Al3GaIn3As7 (R3m, rhombohedral) was studied in DFT (PBEsol), where its bulk modulus B0 equals 64 GPa.
Within r2SCAN meta-GGA, GeN (Pnnm, orthorhombic) is found to have a volume per atom of 14.6 Å3/atom.